Computed values

We ran HSE06+D3(BJ) on an O vacancy near the a-Al$_{2}$O$_{3}$/monolayer-WSe$_{2}$ interface (layer: amorphous Al$_{2}$O$_{3}$, distance from interface 1: 4.1 Å, bonded atoms: 4 Al) (remark: one site in one model; this method missed its lab check) and found that its isotropic Al-27 hyperfine coupling of the atom with the most spin (charge state +1) is 377.7 MHz.